Calculated properties

HSE06 on r2SCAN geometries gives the recoil ejection of Br from the surface of reconstructed clean m-HfO₂(001) surface, subsequently with O exchanged for 2 Br (0.9 per nm²) (Br recoil perpendicular to and away from the surface, outermost site, 1 Br–Hf surface bond, cell area 1.06 nm², 0 K) (remark: not checked against measurements) an unrelaxed removal energy of neutral Br (all atoms fixed) of 4.93 eV.